transition-state theory on rev-vdW-DF2//r2SCAN+rVV10 run on non-crystalline InGaZnO4 bearing 6.9 surface OH groups per nm², reaction O-H* + Sn(tBu)(NMe2)3 → O-Sn(tBu)(NMe2)2* + HNMe2 (first ligand exchange), 1.16 nm² supercell (remark: r2SCAN+rVV10 missed its lab check on barriers; a barrierless path may exist; one patch of a glass that a learned potential made) finished: log_10 k(100 °C) for barrier crossing by the adsorbed reactant (k in s⁻¹) = 8.7, log_10 k(200 °C) for barrier crossing by the adsorbed reactant (k in s⁻¹) = 9.6, log_10 k(300 °C) for barrier crossing by the adsorbed reactant (k in s⁻¹) = 10.2, log_10 k(400 °C) for barrier crossing by the adsorbed reactant (k in s⁻¹) = 10.6
transition-state theory on r2SCAN+rVV10 run on bare Ge(100), with buckled dimers (p(2×2)), reaction InMe2* → InMe* + Me* (further dissociation; following InMe3 → InMe2* + Me*; the grafted In is bonded to two Ge of the surface), 1.28 nm² cell (remark: not checked against measurements) finished: log10(k/s⁻¹) at 100 °C = 7.9, log10(k/s⁻¹) at 200 °C = 8.9, log10(k/s⁻¹) at 300 °C = 9.6, log10(k/s⁻¹) at 400 °C = 10.0
transition-state theory on RPBE//r2SCAN+rVV10 run on Si(100)-(2×1) passivated with one H per dimer atom (two per dimer), etch step (*Si)Si(OH)3 + H2O(g) + H2O(g) → *SiH + H2O(g) + Si(OH)4(g) (H2O breaking the last Si-Si back bond, with a second H2O as the proton's relay; once the site has reacted with 2 H2O), 1.18 nm² surface cell (remark: r2SCAN+rVV10 missed its lab check on barriers; a higher saddle may lie on the way; the saddle may be that of another motion) finished: base-10 logarithm of the forward rate constant in s⁻¹ at 25 °C, with the adsorbed state as the initial state = -6.9, base-10 logarithm of the forward rate constant in s⁻¹ at 250 °C, with the adsorbed state as the initial state = 1.3, base-10 logarithm of the forward rate constant in s⁻¹ at 600 °C, with the adsorbed state as the initial state = 5.7
transition-state theory on HSE06-D3(BJ)//r2SCAN+rVV10 run on α-cristobalite SiO2(101) with 4.9 single silanols per nm², reaction O-Co(EtCp)* + H2O → O-Co(OH)* + EtCpH (co-reactant's ligand exchange; following O-H* + Co(EtCp)2 → O-Co(EtCp)* + EtCpH; the grafted Co is bonded to one O and one OH of the surface), 1.63 nm² cell (remark: r2SCAN+rVV10 missed its lab check on barriers; a spin crossing wasn't calculated; its electronic state is in doubt; the products lie above the transition state) finished: base-10 logarithm of the rate constant (s⁻¹) at 100 °C, with the adsorbed state as the initial state = 6.5, base-10 logarithm of the rate constant (s⁻¹) at 200 °C, with the adsorbed state as the initial state = 8.0, base-10 logarithm of the rate constant (s⁻¹) at 300 °C, with the adsorbed state as the initial state = 9.0, base-10 logarithm of the rate constant (s⁻¹) at 400 °C, with the adsorbed state as the initial state = 9.7
transition-state theory on RPBE//r2SCAN+rVV10 run on OH/NH-terminated β-Si3N4(0001) (6.0 OH/nm², 6.0 NH/nm²), etch step (*N)2(*NH)SiF + HF(g) → (*N)(*NH)SiF2 + *NH (HF breaking the Si-N back bond (to *N)), 1.50 nm² surface cell (remark: r2SCAN+rVV10 missed its lab check on barriers; a higher saddle may lie on the way; the saddle may be that of another motion; the surface is metastable, as it has a lower form) finished: log10 of the forward rate constant (s⁻¹) at 25 °C, starting from the adsorbed reactant = -13.1, log10 of the forward rate constant (s⁻¹) at 250 °C, starting from the adsorbed reactant = -2.5
transition-state theory on HSE06-D3(BJ)//r2SCAN+rVV10 run on clean Si0.5Ge0.5(001)-2×1, strained to the lattice of Si (−2.0%), reaction Si2H6(g) → Si2H5* + H* (dissociative adsorption; Si2H5 goes to the Ge atom and H to the Si atom) at the two atoms of one dimer (bare Si and bare Ge), 2.36 nm² cell (remark: r2SCAN+rVV10 missed its lab check on barriers; one random arrangement of the alloy) finished: base-10 logarithm of the rate constant (s⁻¹) at 1000 °C, with the adsorbed state as the initial state = 10.2
transition-state theory on r2SCAN+rVV10 run on clean (11-20) surface of AlN, reaction B(C2H5)3(g) → B(C2H5)2* + C2H5* (dissociative adsorption; B(C2H5)2 goes to the N atom and C2H5 to the Al atom) at two bonded surface atoms (bare Al and bare N), 1.07 nm² supercell (remark: this method missed its lab check on barriers) finished: log_10 k(1100 °C) for barrier crossing by the adsorbed reactant (k in s⁻¹) = 11.3, log_10 k(1350 °C) for barrier crossing by the adsorbed reactant (k in s⁻¹) = 11.6, log_10 k(1600 °C) for barrier crossing by the adsorbed reactant (k in s⁻¹) = 11.8
transition-state theory on HSE06-D3(BJ)//r2SCAN+rVV10 run on clean GaAs(001)-c(4×4)α surface, reaction PH2C(CH3)3(g) → PHC(CH3)3* + H* (dissociative adsorption; PHC(CH3)3 goes to the Ga atom and H to the As atom) at the two atoms of one dimer (bare Ga and bare As), for the centre dimer of a block in a cell of 1.28 nm² (remark: r2SCAN+rVV10 missed its lab check on barriers) finished: base-10 logarithm of the rate constant (s⁻¹) at 400 °C, with the adsorbed state as the initial state = 1.8, base-10 logarithm of the rate constant (s⁻¹) at 550 °C, with the adsorbed state as the initial state = 3.9, base-10 logarithm of the rate constant (s⁻¹) at 700 °C, with the adsorbed state as the initial state = 5.3